According to r2SCAN+rVV10, Sb on the W site (site 3 of 3) in MoS<sub>2</sub>Te<sub>6</sub>W<sub>3</sub> (Pmm2) (1 in 6) has a computed energy of the lowest unoccupied state relative to the highest occupied state of 0.000 eV.